Crystal	Space group	Case	Theory	Remark	Result
4H-SiC	-	vacancy–O complex (VC–OC), in its lowest form at each charge	HSE06 hybrid DFT	not checked against measurements	lowest eigenvalue of the elastic dipole tensor in charge state +1, with the Fermi level at the VBM (positive for lattice expansion) -23.2 eV; second-largest principal value of the elastic dipole tensor Pij at q = +1 with the Fermi level at the valence band edge (positive sign for expansion) -2.0 eV; maximum eigenvalue of the elastic dipole tensor Pij for q = +1 and EF = E_VBM (positive = expansive) 14.4 eV
monoclinic HfO2	P21/c, monoclinic	interstitial Zr atom (Zr_i), in the lowest form on its migration path	DFT (PBEsol)	a rival form or path lies close; not checked against measurements	lowest eigenvalue of the elastic dipole tensor in charge state +2, with the Fermi level at the VBM (positive for lattice expansion) -0.7 eV; second-largest principal value of the elastic dipole tensor Pij at q = +2 with the Fermi level at the valence band edge (positive sign for expansion) 16.9 eV; maximum eigenvalue of the elastic dipole tensor Pij for q = +2 and EF = E_VBM (positive = expansive) 27.9 eV